Computed values

AlN in P63mc, Cr migration by the interstitial mechanism, wurtzite, charge +3, unpaired electrons: 3
functional: HSE06
2D migration barrier in the (0 0 1) plane: 2.33 eV

SnO in P4/nmm, Si migration by the interstitial mechanism, tetragonal, charge 0
functional: HSE06
remark: In r2SCAN a form with the displaced host atom further from the guest, or the host further rearranged, lies up to 0.2 eV below the lowest compact form; In r2SCAN, at the lowest form, the triplet lies only +0.07 eV from the closed shell before it relaxes, and no path was calculated in it
2D migration barrier in the (0 0 1) plane: 2.07 eV